Simulation summary

We ran DFT (LDA) on Mn₆Al₁₁Tl (No. 12) (close dopant pair) (remark: not the ground state) and found that its density of states within about 0.4 eV of the Fermi level is 0.551 states/eV per atom, its spin polarisation near the Fermi level is -33.97 %, its net spin moment of the cell is 26.05 μB and its largest spin moment on one atom is 2.570 μB.

We ran DFT-r2SCAN on WAlSe₄ (No. 12) and found that its energy of formation is -0.53 eV per atom.

We ran DFT (LDA) on the ScCuIn(11-20) surface (No. 194) (d_slab = 6.7 Å) (remark: doubtful: it includes the strain energy of another functional's geometry) and found that its surface energy is 1.64 J/m².

When the In₄GaTe₄Se(100) surface (No. 44) (d_slab = 4.3 Å) is calculated with DFT-HSE06, the calculated band gap is 0.00 eV.

When the (010) surface of TaW3Mo4 (Immm) (11.2 Å film) is calculated with HISS (remark: doubtful: it includes the strain energy of another functional's geometry), the surface energy is 3.69 J/m².

We ran HISS+SOC on the HfTiMoNi(110) surface (No. 99) (d_slab = 4.5 Å) (remark: doubtful) and found that its density of states within about 0.2 eV of the Fermi level is 0.634 states/eV per atom.

When the ZrTa₅Mo₆(001) surface (No. 71) (d_slab = 20.4 Å) is calculated with BLYP (remark: doubtful: it includes the strain energy of another functional's geometry), the surface energy is 2.15 J/m².

When the neutral indium vacancy in ScCoCuIn (No. 216) (32-site supercell) is calculated with DFT-r2SCAN, the density of states within about 0.4 eV of the Fermi level is 0.423 states/eV per atom, the spin polarisation near the Fermi level is 7.34 %, the net spin moment of the cell is 11.71 μB and the largest spin moment on one atom is 1.698 μB.

We ran DFT-r2SCAN on tellurium on the indium site in corundum-type In₂O₃ (No. 167) (1/16 substitution) and found that its lattice constant a is 5.559 Å, its lattice constant c is 14.54 Å, its mean distance from the doped site to its 6 nearest neighbours is 2.191 Å and its change in volume per atom is 1.694 %.

When PdAg₃ (No. 59) is calculated with r²SCAN+SOC, the density of states within about 0.2 eV of the Fermi level is 0.243 states/eV per atom.

We ran DFT-HSE06 on lithium on the palladium site (10-fold site) in HfPdGa (No. 190) (1/12 substitution) and found that its density of states within about 0.4 eV of the Fermi level is 0.264 states/eV per atom.

We ran DFT-PBEsol on the (0001) surface of Mn2Bi3 (R-3c) (8.7 Å film) and found that its net moment is 1.29 μB per atom.

We ran DFT-PBEsol on a neutral nitrogen self-interstitial in ScIn₂AlN₄ (No. 166) (32-site supercell) and found that its largest shift of a host atom is 0.589 Å.

We ran DFT-HSE06 on the (11-20) surface of Ni2Au3CuSn6 (P-31m) (3.6 Å film) and found that its density of states within about 0.2 eV of the Fermi level is 0.501 states/eV per atom.

When neutral silicon on the cobalt site in FeCoHfSi₂ (No. 119) (25-site supercell) is calculated with DFT (LDA), the density of states within about 0.4 eV of the Fermi level is 0.572 states/eV per atom.

When the neutral zinc vacancy (site 1 of 7) in HgZn₇S₇Te (No. 6) (32-site supercell) is calculated with EV93 (remark: doubtful: the moment doesn't fit the electron count, so bands are partly filled on this k-mesh), the net spin moment of the cell is 1.051 μB and the largest spin moment on one atom is 0.157 μB.